Computed values

We ran r²SCAN+rVV10 on CoCp(CO)2 adsorbed on bare Ge(100), with buckled dimers (p(2×2)) (coverage 0.78 per nm², intact) and found that its net Bader charge on the adsorbate is 0.28 e and its vacuum level shift on adsorption is -1.08 eV.
We ran r²SCAN+rVV10 on SnCl<sub>4</sub> on OH/H-terminated Si(100)-(2×1), one of each per dimer, with the OH groups all on one side of the dimer row (adsorbed without dissociation, 0.85/nm²) (remark: at best metastable, as a reacted form is lower in r2SCAN+rVV10) and found that its net Bader charge on the adsorbate is -0.08 e and its vacuum level shift on adsorption is 0.83 eV.
When CH<sub>2</sub>CHCHC adsorbed on the Al/Rh-terminated RhAl(110) surface is calculated with rev-vdW-DF2, the net Bader charge on the adsorbate is -0.91 e, the work function change on adsorption (one adsorbate per 1.01 nm²) is -0.45 eV and the highest harmonic wavenumber of the adsorbate is 3119 cm-1.
We ran r²SCAN+rVV10 on WCl<sub>5</sub> adsorbed on fluorinated monoclinic HfO<sub>2</sub>(001) with 7.6 bridging F per nm² (adsorbed without dissociation, 0.95/nm²) (remark: one of several forms of this termination; the surface is metastable, as it has a lower form) and found that its net Bader charge on the adsorbate is -0.12 e, its vacuum level shift on adsorption is 0.29 eV and its magnitude of the adsorbate's Hirshfeld spin moment is 0.98 μB.
We ran r²SCAN+rVV10 on iPrOH adsorbed on bare Rh(111) (adsorbed without dissociation, 1.01/nm²) and found that its net Bader charge on the adsorbate is 0.06 e and its work function change on adsorption is -1.00 eV.
When Pt(cyclo[CCHCHCHCH])(CH3)3 adsorbed on Si-terminated PtSi(011) (axes b < a < c) is calculated with rev-vdW-DF2, the net Bader charge on the adsorbate is -1.66 e, the work function change on adsorption (one adsorbate per 1.58 nm²) is -0.29 eV and the highest harmonic wavenumber of the adsorbate is 3128 cm-1.
When CH3NH adsorbed on Mo(321) is calculated with rev-vdW-DF2, the net Bader charge on the adsorbate is -0.50 e, the work function change on adsorption (one adsorbate per 1.11 nm²) is -0.38 eV and the highest harmonic wavenumber of the adsorbate is 3339 cm-1.
When SiMe2(NMe2)2 adsorbed on a free sheet of graphene (adsorbed without dissociation, 0.77/nm²) is calculated with r²SCAN+rVV10, the net Bader charge on the adsorbate is 0.00 e and the work function change on adsorption is -0.09 eV.